DFT results

1. pristine Au(111), recoil ejection of Au from the surface, kick along the outward normal to the Au atom, which has 9 Au-Au bonds to the surface and is outermost, 0.87 nm² cell at 0 K, one trajectory after a recoil of 4.587 eV: r2SCAN molecular dynamics maximum force opposing ejection of the Au atom 1.69 eV/Å, height gained by the gold atom at the force maximum 1.77 Å, polar emission angle as the Au comes clear of the surface 2 °, kinetic energy of the outgoing gold atom transverse to the surface normal as it comes free 0.00 eV, total kinetic energy of the slab atoms at the moment the Au comes clear 0.16 eV, Δr_max of the slab atoms as the ejected Au comes clear 0.16 Å
2. loss of the cyclic CH2CH2CHCHCH2CHCHCH ligand from adsorbed Rh(cyclo-CH2CH2CHCHCH2CHCHCH) to the Rh(111) surface, leaving Rh*: RPBE//rev-vdW-DF2 (remark: a much lower path may exist; DFT didn't follow the whole path) ETS − EIS, with the adsorbed reactant as initial state 1.96 eV